Simulation summary

Ca3 S1 Te2 (10-10) [P63/mmc], slab thickness = 3.7 Å by PBEsol => calculated band gap 0.6 eV
Rh1 Y2 Zn6 (11-20) [P-3m1], slab thickness = 8.4 Å by PBEsol => density of states within about 0.2 eV of the Fermi level 0.627 states/eV per atom
Al3 As5 B2 [I-4m2], Ge substituting for B, 1 of 10 replaced by HSE06 (remark: doubtful: it includes the strain energy of another functional's geometry) => substitution energy 0.2 eV
Ag3 K1 Se4 Zr1 [P-43m] by r2SCAN => energy of formation -0.9 eV per atom
Pb2 Sn2 Ta11 Ti1 [C2] by r2SCAN => calculated band gap 0.0 eV
ordered Ta0.5Nb2.5W [I4/mmm] by PET-MAD-S 1.6 (machine-learned potential) (remark: without LO-TO splitting) => top optical phonon 208 cm⁻¹
Pd4 Sc2 Y1 Zn1 (11-20) [R-3m], slab thickness = 11.4 Å by r2SCAN => mean distance to the nearest neighbour 2.687 Å, distance between the film's outermost nuclei 9.677 Å, shortest distance between two atoms 2.512 Å
I3 K2 Na1 [Immm] by SCAN+rVV10 => mean electron mass 0.33 electron masses
Cd3 Hg1 S8 Zn4 [Pm], neutral vacancy on the Cd sublattice (site 1 of 3), 32-atom simulation cell by r2SCAN => mean outward shift of the defect site's first shell of neighbours -0.137 Å, largest shift of a host atom 0.269 Å
Ta3MoN4 [P2/m], As substituting for N (next to 1 Mo and 5 Ta), 1 in 16 by r2SCAN => substitution energy 4.5 eV
Cu1 O4 Y2 [Cmce] by r2SCAN+SOC => density of states within about 0.4 eV of the Fermi level 0.135 states/eV per atom
Mo2SSeTe2 [Cm], sheet, 4 layers by HSE06+D3 => calculated smallest direct gap 1.275 eV
Cl1 Co1 H1 O1 [P63mc], Fe substituting for Co, with 25% iron by r2SCAN+rVV10 => net spin moment of the cell 13 μB, largest spin moment on one atom 3.568 μB
Mn4 P2 U1 [P42/mnm], neutral vacancy on the U sublattice, 28-atom simulation cell by r2SCAN (remark: doubtful) => density of states within about 0.4 eV of the Fermi level 0.852 states/eV per atom, spin polarisation near the Fermi level -17.00 %, net spin moment of the cell 17.79 μB, largest spin moment on one atom 1.953 μB
Zr2VMnGe2 [P-4m2], (001) surface, 7.1 Å film by r2SCAN (remark: doubtful) => density of states within about 0.2 eV of the Fermi level 0.796 states/eV per atom, spin polarisation near the Fermi level -25.38 %, largest spin moment on one atom 2.956 μB
CaPb4S5 [I4/m], neutral Pb interstitial, 30-atom cell by LDA => calculated widest gap near the Fermi level 0.241 eV, calculated gap between filled and empty levels 0.241 eV
spinel CdIn2O4, Mg substituting for In, with 25% magnesium by LDA => net spin moment of the cell 1 μB, largest spin moment on one atom 0.109 μB
ordered Ga0.25Al0.75As [P3m1], neutral vacancy on the As sublattice (site 4 of 8), relative to the pure elements, supercell of 64 atoms by LDA (remark: doubtful: it includes the strain energy of another functional's geometry) => defect formation energy 3.8 eV
Ag2 Sb1 Sn1 [P21/m], neutral vacancy on the Ag sublattice (site 2 of 2), 32-atom simulation cell by HSE06 => density of states within about 0.4 eV of the Fermi level 0.319 states/eV per atom
RuCo2CuAl4 [C2/m], Mn substituting for Co, 1 in 8 by r2SCAN => substitution energy 1.1 eV
VW8 [I4/mmm], (110) surface, 13.3 Å film by HSE06 (remark: doubtful) => density of states within about 0.2 eV of the Fermi level 0.480 states/eV per atom
N7 Nb4 Ta3 [Amm2], Hf substituting for Nb (site 4 of 4), with 25% hafnium by r2SCAN => lattice constant a 2.880 Å, lattice constant b 2.963 Å, lattice constant c 35.95 Å, mean distance from the doped site to its 6 nearest neighbours 2.266 Å, change in volume per atom 1.242 %
Ge6 Mo2 W1 (010) [Immm], slab thickness = 16.4 Å by optB88-vdW (remark: doubtful: it includes the strain energy of another functional's geometry) => surface energy 1.4 J/m²
Au1 Mn1 O3 [P21/m] by r2SCAN+rVV10 (remark: not the ground state) => largest spin moment on one atom 3.374 μB
Ag7 Ni1 [Fm-3m], Cu substituting for Ag (next to 12 Ag), 1 of 28 replaced by r2SCAN (remark: doubtful) => density of states within about 0.4 eV of the Fermi level 0.347 states/eV per atom
MgTi2Pd4Zn [R-3m] by LDA => density of states within about 0.4 eV of the Fermi level 0.849 states/eV per atom
Ir1 Mo2 V1 Zr2 [Cmcm] by PET-OMAD-S (machine-learned potential) => volume 17 Å³ per atom
Co7 Ge3 Si1 [P3m1], Ni substituting for Co (next to 6 Co, 2 Ge and 3 Si), 1 of 21 replaced by r2SCAN (remark: doubtful: the cells may differ in a second way, such as a distortion that only some of them made, so their differences needn't come from the stated change) => substitution energy -0.5 eV
Hf1 Mn2 [P63/mmc] by r2SCAN => density of states within about 0.4 eV of the Fermi level 0.775 states/eV per atom, spin polarisation near the Fermi level 27.00 %, largest spin moment on one atom 2.458 μB
Ca1 F1 N1 Sr1 [R3m] by r2SCAN+SOC => energy of formation -2.1 eV per atom
Br1 F2 K3 (100) [Immm], slab thickness = 4.3 Å by PBEsol => electron affinity 1.1 eV
Ge2 La1 Mg1 Pt1 [I-4m2], Au substituting for Pt, 1 of 5 replaced by r2SCAN => substitution energy 0.8 eV